Simulation summary

Crystal & Space group & Case & Method & Remark & Result \\
\hline
TaBr$_3$ & Pm-3m & - & r2SCAN+rVV10 & - & energy of formation -1.0 eV per atom \\
CeNi5 & P6/mmm & - & r²SCAN & - & shear modulus 71 GPa; Young's modulus 187 GPa \\
BiLu$_2$O$_2$ & Amm2 & (102) slab & r²SCAN & on the O side of (102), next to Lu and O & barrier to splitting adsorbed H2 in r2SCAN 0.76 eV; barrier to splitting gaseous H2 in r2SCAN 0.63 eV; energy of H2's fragments side by side in r2SCAN 0.62 eV; transition-state energy for splitting H2 in r2SCAN 0.63 eV \\
scheelite VHoO$_4$ & - & - & r²SCAN & - & density 6.68 g/cm³; energy above competing phases 22 meV/atom \\
MgCaP$_8$ & P-1 & - & r2SCAN+rVV10 & - & volume 21 Å³ per atom \\
Al3SbTe3 & Pmm2 & - & HSE & - & theoretical band gap 1.4 eV \\
PdP$_4$F$_{12}$ & I-43m & - & r2SCAN+rVV10 & - & volume 15 Å³ per atom \\
Zr2GeSeS4 & R3m & - & HSE & - & volume 27 Å³ per atom \\